crystal, symmetry, functional, result
Sr₅P₈, C2/m, r2SCAN+rVV10, Sr RMS displacement per axis at 0 K 0.045 Å; P RMS displacement per axis at 0 K 0.051 Å
GeVO4, I41md, r2SCAN+U, Ge RMS displacement per axis at 0 K 0.033 Å; V RMS displacement per axis at 0 K 0.037 Å; O RMS displacement per axis at 0 K 0.050 Å
marcasite-type FeP₂, -, r²SCAN, Fe RMS displacement per axis at 0 K 0.033 Å; P RMS displacement per axis at 0 K 0.041 Å
ilmenite NaSbO₃, R-3, r²SCAN, Na RMS displacement per axis at 0 K 0.064 Å; Sb RMS displacement per axis at 0 K 0.031 Å; O RMS displacement per axis at 0 K 0.055 Å
CdSnF₆, R-3, r²SCAN, Cd RMS displacement per axis at 0 K 0.042 Å; Sn RMS displacement per axis at 0 K 0.038 Å; F RMS displacement per axis at 0 K 0.070 Å
Sr3Mn2TiO9, P-3m1, r2SCAN+U, Sr RMS displacement per axis at 0 K 0.038 Å; Mn RMS displacement per axis at 0 K 0.033 Å; Ti RMS displacement per axis at 0 K 0.037 Å; O RMS displacement per axis at 0 K 0.057 Å
CuRhSnSe₄, Imma, r²SCAN, Cu RMS displacement per axis at 0 K 0.051 Å; Rh RMS displacement per axis at 0 K 0.033 Å; Sn RMS displacement per axis at 0 K 0.037 Å; Se RMS displacement per axis at 0 K 0.039 Å
Ba₂Sr₂Bi₂O, I4/mmm, r2SCAN+rVV10, Ba RMS displacement per axis at 0 K 0.043 Å; Sr RMS displacement per axis at 0 K 0.044 Å; Bi RMS displacement per axis at 0 K 0.036 Å; O RMS displacement per axis at 0 K 0.073 Å
CsAuSe₃, C2/c, r2SCAN+rVV10, Cs RMS displacement per axis at 0 K 0.055 Å; Au RMS displacement per axis at 0 K 0.042 Å; Se RMS displacement per axis at 0 K 0.051 Å
Al₃O₄F, Cc, r²SCAN, Al RMS displacement per axis at 0 K 0.042 Å; O RMS displacement per axis at 0 K 0.048 Å; F RMS displacement per axis at 0 K 0.054 Å
Sr₂Mg₁₇, P6₃/mmc, r²SCAN, Sr RMS displacement per axis at 0 K 0.049 Å; Mg RMS displacement per axis at 0 K 0.067 Å
CaScIrO₆, P-31c, r²SCAN, Ca RMS displacement per axis at 0 K 0.050 Å; Sc RMS displacement per axis at 0 K 0.046 Å; Ir RMS displacement per axis at 0 K 0.029 Å; O RMS displacement per axis at 0 K 0.058 Å